Calculated properties

- D022 trinickel aluminide: LDA density of states within about 0.2 eV of the Fermi level 1.152 states/eV per atom, mean Fermi velocity 1.980 10⁵ m/s
- A15 Mo₃Ga (#223): LDA density of states within about 0.2 eV of the Fermi level 0.432 states/eV per atom
- KZrPO₅ (#15): DD-RSH-CAM calculated smallest direct gap 7.798 eV
- BaSr₂Tl₃S₃Cl₃ (#8), biaxially strained by +2% in the (001) plane: PBEsol volume 31.5 Å³/atom
- GaAl₂NP₂ (#44): PBEsol lowest optical phonon at the zone centre (negative if imaginary) 131.6 cm⁻¹, mean lattice thermal conductivity at 300 K 23.93 W/(m K), mean lattice thermal conductivity at 300 K with a single isotope of each element 24.34 W/(m K)
- AcBr₂I (#63): r2SCAN formation energy -2.35 eV/atom
- CdSn₂ZnO₄ (#6): LDA elastic Debye temperature 297.6 K
- PbCd₄Se₅ (#44): r2SCAN volume 30.8 Å³/atom